Simulation summary

| formula | symmetry | measured | method | result |
|---|---|---|---|---|
| TaAg3Zn2 | P4/mmm | - | DFT (PBEsol) | single-crystal elastic constant C33 147.9 GPa; single-crystal elastic constant C44 71.95 GPa; direction-averaged Drude plasma frequency 6.651 eV; intraband plasma energy for polarisation parallel to the basal plane 7.324 eV; bare c-axis plasma frequency ωp,c 5.040 eV; ρ × λ (directional average) 9.477 10⁻¹⁶ Ω m² |
| Ca3Sn2Cu2As4 | P-3m1 | - | DFT (PBEsol) | single-crystal elastic constant C33 67.72 GPa; single-crystal elastic constant C44 22.68 GPa; ν (Hill average) 0.251; longitudinal acoustic velocity (polycrystalline average) 4.202 km s⁻¹; transverse sound velocity vt of the polycrystalline aggregate 2.422 km s⁻¹; elastic-constant Debye temperature TD 282.5 K |
| Mg2CdZnO4 | R-3m | - | N12 | single-crystal elastic constant C33 311.9 GPa; single-crystal elastic constant C44 66.70 GPa; ν (Hill average) 0.291; longitudinal acoustic velocity (polycrystalline average) 6.726 km s⁻¹; transverse sound velocity vt of the polycrystalline aggregate 3.651 km s⁻¹; elastic-constant Debye temperature TD 560.1 K |
| Sc3Ag2Zn | P4/mmm | - | r2SCAN meta-GGA | single-crystal elastic constant C33 115.6 GPa; single-crystal elastic constant C44 55.73 GPa; ν (Hill average) 0.300; longitudinal acoustic velocity (polycrystalline average) 4.846 km s⁻¹; transverse sound velocity vt of the polycrystalline aggregate 2.589 km s⁻¹; elastic-constant Debye temperature TD 320.3 K |
| Pb4Ge3Sn | R3m | - | DFT (PBEsol) | single-crystal elastic constant C33 65.56 GPa; single-crystal elastic constant C44 14.06 GPa; ν (Hill average) 0.327; longitudinal acoustic velocity (polycrystalline average) 2.883 km s⁻¹; transverse sound velocity vt of the polycrystalline aggregate 1.462 km s⁻¹; elastic-constant Debye temperature TD 152.0 K |
| K2MgCdP2 | P-4m2 | - | DFT (PBEsol) | single-crystal elastic constant C33 47.99 GPa; single-crystal elastic constant C44 15.69 GPa; ν (Hill average) 0.236; longitudinal acoustic velocity (polycrystalline average) 4.425 km s⁻¹; transverse sound velocity vt of the polycrystalline aggregate 2.601 km s⁻¹; elastic-constant Debye temperature TD 294.8 K |
| HfTi2Ga | P4/mmm | - | DFT (PBEsol) | single-crystal elastic constant C33 175.5 GPa; single-crystal elastic constant C44 81.00 GPa; direction-averaged Drude plasma frequency 3.622 eV; intraband plasma energy for polarisation parallel to the basal plane 3.550 eV; bare c-axis plasma frequency ωp,c 3.762 eV; ρ × λ (directional average) 12.37 10⁻¹⁶ Ω m² |
| rhombohedral BiAlO3 | - | - | DFT (PBEsol) | single-crystal elastic constant C33 232.6 GPa; single-crystal elastic constant C44 71.70 GPa; ν (Hill average) 0.257; longitudinal acoustic velocity (polycrystalline average) 5.405 km s⁻¹; transverse sound velocity vt of the polycrystalline aggregate 3.090 km s⁻¹; elastic-constant Debye temperature TD 459.7 K |
| Zr4PtGe | I422 | - | DFT (PBEsol) | single-crystal elastic constant C33 164.0 GPa; single-crystal elastic constant C44 59.52 GPa; direction-averaged Drude plasma frequency 2.940 eV; intraband plasma energy for polarisation parallel to the basal plane 2.806 eV; bare c-axis plasma frequency ωp,c 3.192 eV; ρ × λ (directional average) 16.13 10⁻¹⁶ Ω m² |
| Nb3Mo4 | R3m | - | DFT (PBEsol) | single-crystal elastic constant C33 334.5 GPa; single-crystal elastic constant C44 121.0 GPa; ν (Hill average) 0.320; longitudinal acoustic velocity (polycrystalline average) 6.165 km s⁻¹; transverse sound velocity vt of the polycrystalline aggregate 3.174 km s⁻¹; elastic-constant Debye temperature TD 418.7 K |
| Ge2S2SeTe | P3m1 | - | r2SCAN+rVV10 | single-crystal elastic constant C33 34.86 GPa; single-crystal elastic constant C44 6.25 GPa; ν (Hill average) 0.381 |
| La2Au | P-3m1 | - | DFT (PBEsol) | single-crystal elastic constant C33 78.53 GPa; single-crystal elastic constant C44 21.51 GPa; direction-averaged Drude plasma frequency 4.013 eV; intraband plasma energy for polarisation parallel to the basal plane 3.748 eV; bare c-axis plasma frequency ωp,c 4.497 eV; ρ × λ (directional average) 15.30 10⁻¹⁶ Ω m² |
| CaAuZn2Si | I4mm | - | HSE06 hybrid DFT | single-crystal elastic constant C33 130.1 GPa; single-crystal elastic constant C44 32.00 GPa; ν (Hill average) 0.302; longitudinal acoustic velocity (polycrystalline average) 4.237 km s⁻¹; transverse sound velocity vt of the polycrystalline aggregate 2.258 km s⁻¹; elastic-constant Debye temperature TD 280.9 K |
| Ca2HgNAs | P4/mmm | - | r2SCAN meta-GGA | single-crystal elastic constant C33 143.0 GPa; single-crystal elastic constant C44 38.72 GPa; ν (Hill average) 0.254; longitudinal acoustic velocity (polycrystalline average) 4.589 km s⁻¹; transverse sound velocity vt of the polycrystalline aggregate 2.636 km s⁻¹; elastic-constant Debye temperature TD 319.0 K |
| In5P3As2 | I-4m2 | - | DFT (PBEsol) | single-crystal elastic constant C33 87.69 GPa; single-crystal elastic constant C44 39.24 GPa; ν (Hill average) 0.293; Vickers hardness predicted by an empirical model 4.501 GPa; longitudinal acoustic velocity (polycrystalline average) 4.457 km s⁻¹; transverse sound velocity vt of the polycrystalline aggregate 2.413 km s⁻¹ |
| MgCeCo2P2 | P-3m1 | - | r2SCAN meta-GGA | single-crystal elastic constant C33 242.6 GPa; single-crystal elastic constant C44 86.44 GPa; ν (Hill average) 0.254; longitudinal acoustic velocity (polycrystalline average) 6.130 km s⁻¹; transverse sound velocity vt of the polycrystalline aggregate 3.520 km s⁻¹; elastic-constant Debye temperature TD 474.1 K |
| ScPt8 | I4/mmm | - | DFT (PBEsol) | single-crystal elastic constant C33 348.5 GPa; single-crystal elastic constant C44 123.6 GPa; ν (Hill average) 0.332; longitudinal acoustic velocity (polycrystalline average) 4.472 km s⁻¹; transverse sound velocity vt of the polycrystalline aggregate 2.243 km s⁻¹; elastic-constant Debye temperature TD 302.4 K |
| Pb3CGe2 | I-4m2 | - | HSE06 hybrid DFT | single-crystal elastic constant C33 77.92 GPa; single-crystal elastic constant C44 33.87 GPa; ν (Hill average) 0.284; longitudinal acoustic velocity (polycrystalline average) 3.333 km s⁻¹; transverse sound velocity vt of the polycrystalline aggregate 1.831 km s⁻¹; elastic-constant Debye temperature TD 202.8 K |
| KNaMg2As2 | P4mm | - | DFT (PBEsol) | single-crystal elastic constant C33 43.35 GPa; single-crystal elastic constant C44 9.93 GPa; ν (Hill average) 0.274; longitudinal acoustic velocity (polycrystalline average) 4.254 km s⁻¹; transverse sound velocity vt of the polycrystalline aggregate 2.374 km s⁻¹; elastic-constant Debye temperature TD 270.1 K |
| TiRu4Al3 | I4/mmm | - | HSE06 hybrid DFT | single-crystal elastic constant C33 410.9 GPa; single-crystal elastic constant C44 109.1 GPa; ν (Hill average) 0.279; longitudinal acoustic velocity (polycrystalline average) 6.864 km s⁻¹; transverse sound velocity vt of the polycrystalline aggregate 3.800 km s⁻¹; elastic-constant Debye temperature TD 530.6 K |
| Cr3MnSn2 | P4mm | - | vdW-DF2 | single-crystal elastic constant C33 184.2 GPa; single-crystal elastic constant C44 61.59 GPa; ν (Hill average) 0.326; longitudinal acoustic velocity (polycrystalline average) 5.136 km s⁻¹; transverse sound velocity vt of the polycrystalline aggregate 2.610 km s⁻¹; elastic-constant Debye temperature TD 350.4 K |
| YRh2GeAs | I4mm | - | DFT (PBEsol) | single-crystal elastic constant C33 237.7 GPa; single-crystal elastic constant C44 60.73 GPa; ν (Hill average) 0.314; longitudinal acoustic velocity (polycrystalline average) 5.203 km s⁻¹; transverse sound velocity vt of the polycrystalline aggregate 2.712 km s⁻¹; elastic-constant Debye temperature TD 351.3 K |
| Rb2Mg2PSb | P4mm | - | BLYP | single-crystal elastic constant C33 20.07 GPa; single-crystal elastic constant C44 10.71 GPa; ν (Hill average) 0.198; longitudinal acoustic velocity (polycrystalline average) 3.379 km s⁻¹; transverse sound velocity vt of the polycrystalline aggregate 2.073 km s⁻¹; elastic-constant Debye temperature TD 212.9 K |
| Ag2CdPbTe4 | I-42m | - | DFT (PBEsol) | single-crystal elastic constant C33 49.95 GPa; single-crystal elastic constant C44 16.02 GPa; ν (Hill average) 0.382; longitudinal acoustic velocity (polycrystalline average) 2.981 km s⁻¹; transverse sound velocity vt of the polycrystalline aggregate 1.303 km s⁻¹; elastic-constant Debye temperature TD 135.7 K |
| CsNa2YCl6 | R3 | - | r2SCAN meta-GGA | single-crystal elastic constant C33 27.28 GPa; single-crystal elastic constant C44 6.87 GPa; ν (Hill average) 0.316; longitudinal acoustic velocity (polycrystalline average) 3.131 km s⁻¹; transverse sound velocity vt of the polycrystalline aggregate 1.625 km s⁻¹; elastic-constant Debye temperature TD 175.1 K |
| Hf4SnPN2 | P-6m2 | - | DFT (PBEsol) | single-crystal elastic constant C33 314.7 GPa; single-crystal elastic constant C44 128.2 GPa; ν (Hill average) 0.266; longitudinal acoustic velocity (polycrystalline average) 5.093 km s⁻¹; transverse sound velocity vt of the polycrystalline aggregate 2.876 km s⁻¹; elastic-constant Debye temperature TD 383.4 K |
| HfNiGe2 | P4/nmm | - | HSE06 hybrid DFT | single-crystal elastic constant C33 203.0 GPa; single-crystal elastic constant C44 93.52 GPa; ν (Hill average) 0.267; longitudinal acoustic velocity (polycrystalline average) 4.801 km s⁻¹; transverse sound velocity vt of the polycrystalline aggregate 2.706 km s⁻¹; elastic-constant Debye temperature TD 356.9 K |
| TaB2 | P63/mmc | TaB2 (P6/mmm): Debye temperature = 452 K (calorimetric, low-temperature heat capacity) | DFT (PBEsol) | single-crystal elastic constant C33 666.1 GPa; single-crystal elastic constant C44 263.0 GPa; ν (Hill average) 0.178; longitudinal acoustic velocity (polycrystalline average) 7.307 km s⁻¹; transverse sound velocity vt of the polycrystalline aggregate 4.572 km s⁻¹; elastic-constant Debye temperature TD 704.7 K |
| HfNiCuSi2 | I-4m2 | - | DFT (PBEsol) | single-crystal elastic constant C33 288.8 GPa; single-crystal elastic constant C44 101.5 GPa; ν (Hill average) 0.292; longitudinal acoustic velocity (polycrystalline average) 5.772 km s⁻¹; transverse sound velocity vt of the polycrystalline aggregate 3.127 km s⁻¹; elastic-constant Debye temperature TD 436.2 K |
| Sc3CoAl3Ga2 | P-62m | - | DFT (PBEsol) | single-crystal elastic constant C33 174.5 GPa; single-crystal elastic constant C44 98.51 GPa; ν (Hill average) 0.208; longitudinal acoustic velocity (polycrystalline average) 6.692 km s⁻¹; transverse sound velocity vt of the polycrystalline aggregate 4.062 km s⁻¹; elastic-constant Debye temperature TD 523.0 K |
| V4InSnC2 | P-6m2 | - | DFT (PBEsol) | single-crystal elastic constant C33 290.2 GPa; single-crystal elastic constant C44 109.7 GPa; ν (Hill average) 0.251; longitudinal acoustic velocity (polycrystalline average) 6.450 km s⁻¹; transverse sound velocity vt of the polycrystalline aggregate 3.719 km s⁻¹; elastic-constant Debye temperature TD 522.6 K |
| VSe4 | P4/mcc | - | DFT (PBEsol) | single-crystal elastic constant C33 128.1 GPa; single-crystal elastic constant C44 20.83 GPa; ν (Hill average) 0.247; longitudinal acoustic velocity (polycrystalline average) 4.152 km s⁻¹; transverse sound velocity vt of the polycrystalline aggregate 2.408 km s⁻¹; elastic-constant Debye temperature TD 291.0 K |